Simulation summary

| Compound | System | Functional | Remark | Result |
|---|---|---|---|---|
| surface step WOCl4* + Si* → WOCl3* + SiCl* on the Si-terminated tetragonal WSi2(112) surface carrying 14.5 preadsorbed Si per nm² | lateral cell area: 1.24 nm² | optB88-vdW//rev-vdW-DF2 | the same calculation in rev-vdW-DF2 missed its lab check on clean surfaces' barriers; the surface itself rearranges; the layer rearranges into a lower form than its reference; the search may have missed a lower arrangement of the layer; only an estimate, as no saddle converged | energy barrier measured from the isolated adsorbed reactants 0.57 eV; reverse Ea relative to isolated adsorbed products 1.61 eV |
| reaction MoBr* + H* → Mo* + HBr* on Si-terminated hexagonal MoSi2(10-11) | - | RPBE//rev-vdW-DF2 | the saddle is mainly another motion than the bond's breaking | energy barrier measured from the isolated adsorbed reactants 2.33 eV |
| reaction HfCpCl3* + SiI3* → HfCpCl2* + SiClI3* on Si-terminated HfSi(210) (axes b < c < a) | - | RPBE//rev-vdW-DF2 | an adsorbate has partly split; the barrier may be too low, as DFT didn't follow the whole path | energy barrier measured from the isolated adsorbed reactants 1.40 eV |
| the reaction HCl* + O* → OH* + Cl* on Si/Ti-terminated Ti5Si3(0001) | - | optB88-vdW//rev-vdW-DF2 | the same calculation in rev-vdW-DF2 missed its lab check; the program warned about an electronic state; an adsorbed atom has sunk below the surface | energy barrier measured from the isolated adsorbed reactants 0.36 eV |
| RuO3(OH)* + H* -> RuO3* + H2O* on Al/Ru-terminated RuAl (110) | - | RPBE//rev-vdW-DF2 | the saddle is only one stage's, and another may be higher; DFT didn't follow the whole path | energy barrier measured from the isolated adsorbed reactants 1.30 eV |
| elementary step CH3CH2OH* + I* ⟶ CH3CH2O* + HI* on I-precovered Mo(110) at 5.3 I per nm² | lateral cell area: 1.12 nm² | r2SCAN+rVV10//rev-vdW-DF2 | the same calculation in rev-vdW-DF2 missed its lab check on clean surfaces' barriers; the layer rearranges into a higher form than its reference, and a lower one may exist | energy barrier measured from the isolated adsorbed reactants 1.71 eV; reverse Ea relative to isolated adsorbed products 0.82 eV; change in transition-state energy from the clean surface, with both energies relative to the gas 1.42 eV |
| the reaction TiCpCl3* + SiH3* → TiCpCl2* + SiH3Cl* on Si-terminated C49-TiSi2(021) (axes a < c < b) | - | RPBE//rev-vdW-DF2 | an adsorbed state has a lower form, perhaps behind a barrier; a lower minimum lies just before the saddle; only an estimate, as no saddle converged | energy barrier measured from the isolated adsorbed reactants 1.30 eV |
| reaction Ir(MeCp)(cod)* + O* → Ir(cyclo[C(CH2)CHCHCHCH])(cod)* + OH* on Ir(111) precovered with 7.4 O per nm² | 1.61 nm² cell, cod: 1,5-cyclooctadiene | r2SCAN+rVV10//rev-vdW-DF2 | the same calculation in rev-vdW-DF2 missed its lab check on clean surfaces' barriers; includes a transfer of charge that depends on the cell, and is probably overstated; the barrier may be too high, as the path starts above the reactants' lowest state | energy barrier measured from the isolated adsorbed reactants 1.23 eV |